Calculated properties

MgCd2HgS4 (Amm2)
functional: PET-MAD-S 1.6 (machine-learned potential)
lowest ω$_{opt}$(Γ) (< 0 if imaginary): 25.33 1/cm

GeSb$_{2}$S$_{2}$Te$_{2}$ (Imm2)
functional: LAK
calculated electronic band gap: 0.00 eV

Al$_{3}$AsSb$_{2}$ (I-4m2)
functional: PBEsol
formation energy from the elements: -0.19 eV per atom

NbSSe, freestanding sheet, +0.75% uniaxial strain in its plane, at right angles to a shortest lattice vector
functional: RPBE+SOC
density of electronic states g(E) within roughly 0.2 eV on either side of the Fermi level: 0.932 states/eV per atom